First-principles data

Formula	Space group	Functional	Result
ZrNi₅Si₂	Immm, orthorhombic	DFT (r2SCAN)	unscreened free-electron (Drude) plasma energy 3.07 eV; smallest principal Drude plasma energy ħω_p 2.65 eV; lowest plasmon energy 18.45 eV; Q_LSP (−ε′/ε″) at 633 nm 0.25; fraction of incident sunlight absorbed by an opaque specimen 40 %; visible transmittance T_vis at a film thickness of 10 nm 27 %
KAu₅	P6/mmm, hexagonal	DFT (r2SCAN)	R(450 nm) 50 %; R(550 nm) 56 %; R(633 nm) 49 %; R(650 nm) 47 %
Sr₃BiO₆	R3̄, rhombohedral	DFT (r2SCAN)	EFG Vzz (Sr) -3.36 ×10²¹ V/m²; Sr quadrupolar asymmetry parameter ηQ 0.80; absolute value of eQV_zz/h at the strontium nucleus 24.8 MHz; highest nuclear quadrupole resonance frequency of strontium 3.90 MHz
TaMnCo₄	F4̄3m, cubic	DFT (r2SCAN)	bandgap calculated with spin–orbit coupling (SOC) 0.00 eV